{"formula": "Ca3AsN", "sg": "Pnma", "case": "at 600 K", "xc": "r²SCAN", "cubic-to-harmonic force ratio in percent at classical thermal displacements": 22, "100 × τ_4ph⁻¹/τ_total⁻¹ for heat-carrying modes": 22, "percentage contribution of tunneling to thermal conductivity": 33}
{"formula": "ordered ZnSe₀.₇₅S₀.₂₅", "sg": "P-43m", "case": "600 K", "xc": "r²SCAN", "cubic-to-harmonic force ratio in percent at classical thermal displacements": 28, "100 × τ_4ph⁻¹/τ_total⁻¹ for heat-carrying modes": 25, "percentage contribution of tunneling to thermal conductivity": 4}
{"formula": "Ir₂MgBa₃O₉", "sg": "P-3m1", "case": "600 K", "xc": "r²SCAN", "cubic-to-harmonic force ratio in percent at classical thermal displacements": 23, "100 × τ_4ph⁻¹/τ_total⁻¹ for heat-carrying modes": 9, "percentage contribution of tunneling to thermal conductivity": 11}
{"formula": "V₂ZrSe₄", "sg": "Cm", "case": "600 K", "xc": "r²SCAN", "cubic-to-harmonic force ratio in percent at classical thermal displacements": 25, "100 × τ_4ph⁻¹/τ_total⁻¹ for heat-carrying modes": 7, "percentage contribution of tunneling to thermal conductivity": 6}